Calculated properties

VMo3Se8 in P-6m2 by PBEsol+U (remark: signs depend on the cell's orientation) → piezoelectric constant d22 1.4 pC/N
triclinic InSnVF₆ in P1 by r2SCAN+U+rVV10 and HSE06 (remark: signs depend on the cell's orientation) → piezoelectric constant d21 -0.3 pC/N, piezoelectric constant d22 -4.4 pC/N, piezoelectric constant d23 3.0 pC/N, piezoelectric constant d24 5.0 pC/N, piezoelectric constant d25 15.2 pC/N, piezoelectric constant d26 13.2 pC/N
monoclinic Cd₂ZnTe₃ in Cc by r2SCAN+rVV10 and r2SCAN (remark: signs depend on the cell's orientation) → piezoelectric constant d11 -1.1 pC/N, piezoelectric constant d12 1.1 pC/N, piezoelectric constant d13 0.1 pC/N, piezoelectric constant d15 -1.1 pC/N, piezoelectric constant d24 -1.7 pC/N, piezoelectric constant d26 2.2 pC/N
orthorhombic Sr₂MnHfS₅ in Cmc2₁ by r2SCAN and PBEsol+U (remark: signs depend on the cell's orientation) → piezoelectric constant d15 9.6 pC/N, piezoelectric constant d24 3.9 pC/N, piezoelectric constant d31 -2.0 pC/N, piezoelectric constant d32 -3.6 pC/N, piezoelectric constant d33 23.6 pC/N
chalcopyrite BeGeAs₂ by r²SCAN (remark: signs depend on the cell's orientation) → piezoelectric constant d14 -2.0 pC/N, piezoelectric constant d36 -2.1 pC/N
orthorhombic Mg₂CdS₃ in Fdd2 by r²SCAN (remark: signs depend on the cell's orientation) → piezoelectric constant d15 10.2 pC/N, piezoelectric constant d24 -10.4 pC/N, piezoelectric constant d31 5.0 pC/N, piezoelectric constant d32 -5.0 pC/N, piezoelectric constant d33 0.0 pC/N
hexagonal SrCaAs₂ in P6̄2m by r2SCAN+rVV10 and r2SCAN (remark: signs depend on the cell's orientation) → piezoelectric constant d11 -2.1 pC/N
HgGa4P4Se in R3m by r²SCAN (remark: signs depend on the cell's orientation) → piezoelectric constant d15 10.5 pC/N, piezoelectric constant d22 -0.2 pC/N, piezoelectric constant d31 0.3 pC/N, piezoelectric constant d33 0.2 pC/N
tetragonal Mg₂InTaN₄ in I4̄2m by r²SCAN (remark: signs depend on the cell's orientation) → piezoelectric constant d14 -3.9 pC/N, piezoelectric constant d36 -4.8 pC/N
Mg3CdTe4 in P-4m2 by r2SCAN+rVV10 and r2SCAN (remark: signs depend on the cell's orientation) → piezoelectric constant d15 -6.9 pC/N, piezoelectric constant d31 -3.8 pC/N
monoclinic CaGeTe₂ in Pm by r2SCAN+rVV10 and r2SCAN (remark: signs depend on the cell's orientation) → piezoelectric constant d11 -13.4 pC/N, piezoelectric constant d12 8.5 pC/N, piezoelectric constant d13 -2.5 pC/N, piezoelectric constant d15 0.5 pC/N, piezoelectric constant d24 46.7 pC/N, piezoelectric constant d26 -42.6 pC/N
tetragonal Ag₂CuVTe₄ in P4̄2m by r2SCAN+rVV10 and r2SCAN (remark: signs depend on the cell's orientation) → piezoelectric constant d14 13.5 pC/N, piezoelectric constant d36 23.6 pC/N
monoclinic Ni₂VO₃(PO₄) in Cm by r2SCAN+U and HSE06 (remark: signs depend on the cell's orientation) → piezoelectric constant d11 7.7 pC/N, piezoelectric constant d12 -1.6 pC/N, piezoelectric constant d13 -2.9 pC/N, piezoelectric constant d15 -6.2 pC/N, piezoelectric constant d24 -2.2 pC/N, piezoelectric constant d26 -0.9 pC/N
tetragonal SrGe₂P₂ in P4₂mc by r²SCAN (remark: signs depend on the cell's orientation) → piezoelectric constant d15 -5.3 pC/N, piezoelectric constant d31 -0.4 pC/N, piezoelectric constant d33 0.8 pC/N
tetragonal AgCuAl₂Te₄ in I4̄ by r2SCAN+rVV10 and r2SCAN (remark: signs depend on the cell's orientation) → piezoelectric constant d14 -1.5 pC/N, piezoelectric constant d15 0.4 pC/N, piezoelectric constant d31 0.2 pC/N, piezoelectric constant d36 0.5 pC/N
triclinic Cu₂InAlSeS₃ in P1 by r²SCAN (remark: signs depend on the cell's orientation) → piezoelectric constant d11 0.0 pC/N, piezoelectric constant d12 0.3 pC/N, piezoelectric constant d13 -0.5 pC/N, piezoelectric constant d14 4.1 pC/N, piezoelectric constant d15 -0.4 pC/N, piezoelectric constant d16 -1.0 pC/N
trigonal SrTaAsO₆ in P312 by r²SCAN (remark: signs depend on the cell's orientation) → piezoelectric constant d14 -6.2 pC/N, piezoelectric constant d22 2.6 pC/N
orthorhombic CsNbB₂O₆ in Pmn2₁ by r²SCAN (remark: signs depend on the cell's orientation) → piezoelectric constant d15 2.1 pC/N, piezoelectric constant d24 -13.9 pC/N, piezoelectric constant d31 5.7 pC/N, piezoelectric constant d32 -1.4 pC/N, piezoelectric constant d33 -0.4 pC/N
rhombohedral Ni₂PdTiO₆ in R3 by r2SCAN+U and HSE06 (remark: signs depend on the cell's orientation) → piezoelectric constant d11 -1.4 pC/N, piezoelectric constant d14 -6.6 pC/N, piezoelectric constant d15 10.9 pC/N, piezoelectric constant d22 2.5 pC/N, piezoelectric constant d31 -1.2 pC/N, piezoelectric constant d33 5.8 pC/N
tetragonal FeTiTaO₆ in P4₂nm by r2SCAN+U and HSE06 (remark: signs depend on the cell's orientation) → piezoelectric constant d15 3.8 pC/N, piezoelectric constant d31 0.8 pC/N, piezoelectric constant d33 -0.4 pC/N
monoclinic Ag₂ZnSnTeS₃ in Cm by r2SCAN+rVV10 and r2SCAN (remark: signs depend on the cell's orientation) → piezoelectric constant d31 3.7 pC/N, piezoelectric constant d32 -2.1 pC/N, piezoelectric constant d33 -2.4 pC/N, piezoelectric constant d35 1.2 pC/N
Ba4GeP4 in P-43n by r2SCAN+rVV10 and r2SCAN (remark: signs depend on the cell's orientation) → piezoelectric constant d14 4.8 pC/N
cubic Sr₃LaP₃ in P2₁3 by r2SCAN+rVV10 and r2SCAN (remark: signs depend on the cell's orientation) → piezoelectric constant d14 11.8 pC/N
Ga4GeS7 in Pc by r²SCAN (remark: signs depend on the cell's orientation) → piezoelectric constant d31 1.5 pC/N, piezoelectric constant d32 1.0 pC/N, piezoelectric constant d33 1.8 pC/N, piezoelectric constant d35 5.5 pC/N
orthorhombic In₂Se₃ (indium(III) selenide) in Imm2 by r2SCAN+rVV10 and r2SCAN (remark: signs depend on the cell's orientation) → piezoelectric constant d15 -2.5 pC/N, piezoelectric constant d24 15.2 pC/N, piezoelectric constant d31 -1.3 pC/N, piezoelectric constant d32 4.5 pC/N, piezoelectric constant d33 -1.3 pC/N
GaAlP2 in R3m by r²SCAN (remark: signs depend on the cell's orientation) → piezoelectric constant d15 0.7 pC/N, piezoelectric constant d22 0.4 pC/N, piezoelectric constant d31 0.2 pC/N, piezoelectric constant d33 -0.5 pC/N
tetragonal Ba₂Ca₂BiAsO in I4mm by r2SCAN+rVV10 and r2SCAN (remark: signs depend on the cell's orientation) → piezoelectric constant d15 1.1 pC/N, piezoelectric constant d31 -3.2 pC/N, piezoelectric constant d33 7.6 pC/N
monoclinic TlV₅S₈ in Cm by r2SCAN and HSE06 (remark: signs depend on the cell's orientation) → piezoelectric constant d11 1.7 pC/N, piezoelectric constant d12 1.0 pC/N, piezoelectric constant d13 -1.9 pC/N, piezoelectric constant d15 -0.5 pC/N, piezoelectric constant d24 -5.4 pC/N, piezoelectric constant d26 5.9 pC/N
rhombohedral Ni₂MnSnO₆ in R3 by r2SCAN+U and HSE06 (remark: signs depend on the cell's orientation) → piezoelectric constant d11 1.6 pC/N, piezoelectric constant d14 1.3 pC/N, piezoelectric constant d15 2.7 pC/N, piezoelectric constant d22 0.6 pC/N, piezoelectric constant d31 -0.1 pC/N, piezoelectric constant d33 0.4 pC/N
3R-molybdenum sulfide selenide by r2SCAN+rVV10 and r2SCAN (remark: signs depend on the cell's orientation) → piezoelectric constant d15 4.7 pC/N, piezoelectric constant d22 -3.4 pC/N, piezoelectric constant d31 -0.3 pC/N, piezoelectric constant d33 8.3 pC/N
triclinic SrLaMnSnO₆ in P1 by r2SCAN+U and HSE06 (remark: signs depend on the cell's orientation) → piezoelectric constant d11 2.1 pC/N, piezoelectric constant d12 0.3 pC/N, piezoelectric constant d13 -1.4 pC/N, piezoelectric constant d14 1.4 pC/N, piezoelectric constant d15 0.0 pC/N, piezoelectric constant d16 -0.8 pC/N
Mg2Si5N8 in Cc by r²SCAN (remark: signs depend on the cell's orientation) → piezoelectric constant d31 0.4 pC/N, piezoelectric constant d32 0.9 pC/N, piezoelectric constant d33 -1.1 pC/N, piezoelectric constant d35 1.4 pC/N